Simulation summary

Task: estimate the LC-ωPBE-D3(BJ)/SMD//B3LYP-D4 result for the aqueous-phase reaction of HF$_2$⁻ and NH$_4$⁺ with the silicon cluster model Si(SiH$_3$)$_2$F-SiH$_3$ that breaks the Si–Si bond (3 further explicit waters, etchant at 1 mol/L, its parts already together, associative path) (remark: this method missed its lab check).
Answer: Gibbs energy barrier at 25 °C (largest rise from the reactants or any minimum reached first) 102.5 kJ/mol and log10 of the Eyring rate per bond in s⁻¹ (25 °C, 1 mol/L of preassociated etchant) -5.2

Q: What does LC-ωPBE-D3(BJ)/SMD//B3LYP-D4 give for the oxidation of Si(OH)F$_2$-CH$_3$ (a cluster model of low-k organosilicate glass, OSG) at the Si-C bond by H$_2$O$_2$ in the presence of F⁻ in water (3 further explicit waters, etchant at 1 mol/L, its parts already together, multistep oxidation) (remark: this method missed its lab check)?
A: The Gibbs energy barrier at 25 °C (largest rise from the reactants or any minimum reached first) is 152.5 kJ/mol and the log10 of the Eyring rate per bond in s⁻¹ (25 °C, 1 mol/L of preassociated etchant) is -13.9.

Task: estimate the LC-ωPBE-D3(BJ)/SMD//B3LYP-D4 result for the oxidative reaction between the ClO⁻ ion and the Ge–H bond of GeH(SiH$_3$)$_2$–H (model cluster for SiGe) in aqueous medium (3 further explicit waters, etchant at 1 mol/L, one-step oxidation) (remark: this method missed its lab check; B3LYP-D4 and ωB97M-V disagree, so the saddle may be misplaced; only the oxidant's O transfer was searched, and its Cl transfer may be much faster; ωB97M-V's barriers for Ge and SiGe are far above those from measured etch rates).
Answer: Gibbs energy barrier at 25 °C (largest rise from the reactants or any minimum reached first) 153.6 kJ/mol and log10 of the Eyring rate per bond in s⁻¹ (25 °C, 1 mol/L of etchant) -14.1

Q: What does ωB97M-V/C-PCM//B3LYP-D4 give for the GeH$_2$(GeH$_3$)-GeH$_3$ + HF reaction in water (Ge-Ge cleavage, Ge cluster model) (4 further explicit waters, etchant at 1 mol/L, direct path with no adduct) (remark: this method missed its lab check; a structure keeps a stray imaginary mode; ωB97M-V's barriers for Ge and SiGe are far above those from measured etch rates)?
A: The Gibbs energy barrier at 25 °C (largest rise from the reactants or any minimum reached first) is 162.6 kJ/mol and the log10 of the Eyring rate per bond in s⁻¹ (25 °C, 1 mol/L of etchant) is -15.7.